{"compound": "wurtzite-kesterite Cu2ZnSiS4", "system": "+2% strain along [100], no Poisson relaxation", "method": "HSE06", "calculated lowest direct bandgap [eV]": 2.914, "E(ε) − E(0) [meV/atom]": 3.491, "applied uniaxial stress (σ > 0 for tension) [GPa]": 3.009, "observed": "unstrained Cu2ZnSiS4 (wurtz-stannite, Pmn21): smallest direct gap 3.48 eV (single crystal, E parallel to c, extrapolated to 0 K, piezoreflectance)"}
{"compound": "Rb2PdTeSe", "space_group": "Imm2", "method": "LDA", "calculated lowest direct bandgap [eV]": 1.279}